{"compound": "TaTiZrScO8", "space_group": "No. 82", "method": "PBE", "remark": "doubtful: the cell and its end members may not have kept one structure", "energy of mixing ΔE_mix (reference states: ScTi2TaO8 and ScZr2TaO8, both in space group I-4) [meV/atom]": 19.09}